| Crystal | Symmetry | System | Functional | Remark | Density of electronic states g(E) within roughly 0.4 eV on either side of the Fermi level [states/eV per atom] |
|---|---|---|---|---|---|
| In₂NAs | P3m1 | Cd atom occupying an In lattice site (Cd_In) (site 3 of 6), doped with 5.56% cadmium | GGA-PBE | - | 0.136 |
| ZrBr3 | P63/mcm | neutral Zr vacancy, 24-atom cell | DFT-LDA | doubtful: the average over energy may be far from the value at the Fermi level itself, and can even change the other way | 0.019 |